DFT results

| compound | system | method | remark | result |
|---|---|---|---|---|
| Si(111), with one H on each top Si atom | etch step (*Si)SiCl3 + HF(g) → *SiH + SiCl3F(g) (HF breaking the last Si-Si back bond), 1.15 nm² cell | HSE06-D3(BJ)//r2SCAN+rVV10 | not checked against measurements | adsorption energy before reaction (negative if bound) -0.18 eV; reaction energy (from the separated reactants to the separated products) -0.62 eV; reaction energy (from the separated reactants to the adsorbed products, before desorption) -0.85 eV; desorption energy of the gaseous product 0.23 eV |
| clean Si(001)-2×1 covered by a two-atomic-layer Ge overlayer | reaction SiH2Cl2(g) → SiH2Cl* + Cl* (dissociative adsorption; the two halves go to facing atoms of two dimer rows) at whichever two nearby dimer atoms give the lowest path (bare Ge and bare Ge), slab model with a 2.36 nm² lateral cell | RPBE//r2SCAN+rVV10 | not checked against measurements | adsorption energy before reaction (negative if bound) 0.19 eV; reaction energy (from the separated reactants to the product) -0.29 eV |